Simulation summary

Task: estimate the LDA result for the antipolar Pbca phase of ZrO2 with 3.12% cation-site Gd and 1.56% anion-site F substitution (stress-free, one quasi-random Zr31GdO63F cell) (remark: not checked against measurements).
Answer: shortest edge of the pseudocubic cell 4.998 Å, middle edge of the pseudocubic cell 5.045 Å and longest edge of the pseudocubic cell 5.219 Å

Task: estimate the LDA result for monoclinic (P21/c) HfO2 with Mg on 3.12% of the cation sites and compensating vacancies on 1.56% of the O sites (stress-free, one quasi-random Hf31MgO63 cell) (remark: not checked against measurements).
Answer: shortest edge of the pseudocubic cell 5.053 Å, middle edge of the pseudocubic cell 5.133 Å and longest edge of the pseudocubic cell 5.216 Å

Q: What does r2SCAN+rVV10 give for antipolar orthorhombic (Pbca) HfO2 with Si on 6.25% of the cation sites, with the dopants filling adjacent cation planes in turn, normal to the polar phase's b axis (stress-free, Hf30Si2O64 cell) (remark: not checked against measurements)?
A: The shortest edge of the pseudocubic cell is 4.978 Å, the middle edge of the pseudocubic cell is 5.039 Å and the longest edge of the pseudocubic cell is 5.183 Å.

Task: estimate the r2SCAN result for Ti-doped polar orthorhombic ZrO2 (Pca2₁) with Ti on 6.25% of cation sites (clamped to the polar phase's (001) plane at -2% biaxial strain, in its own lowest orientation, one quasi-random Zr30Ti2O64 cell) (remark: not checked against measurements).
Answer: shortest edge of the pseudocubic cell 4.951 Å, middle edge of the pseudocubic cell 5.182 Å and longest edge of the pseudocubic cell 5.303 Å